First-principles data

Al2InAs3 (space group Cc, No. 9), C substitutional on As (C_As), at (0.13, 0.26, 0.87) on Wyckoff site 4a, growth optimized to form this defect; r²SCAN+rVV10 with HSE06 band edges; E_f(q = 0, E_F = E_VBM) 2.34 eV; E_f(q = -1, E_F = E_VBM) 2.38 eV
TiZrBa2O6 (space group Fm-3m, No. 225), antisite Zr on the Ti sublattice (Zr_Ti), in the growth environment that most promotes this defect; r²SCAN with HSE06 band edges; E_f(q = 0, E_F = E_VBM) 0.19 eV
BeAg2GeSe4 (space group I-4, No. 82), Li substitutional on Be (Li_Be), in the growth environment that most promotes this defect; r²SCAN with HSE06 band edges; E_f(q = 0, E_F = E_VBM) 0.95 eV; E_f(q = -1, E_F = E_VBM) 1.02 eV
BaLa2ZnS5 (space group I4/mcm), K on Ba's site, in the growth that favours it most; r²SCAN with HSE06 band edges (remark: further charges may be stable); E_f(q = +1, E_F = E_VBM) 0.76 eV; E_f(q = -1, E_F = E_VBM) 1.44 eV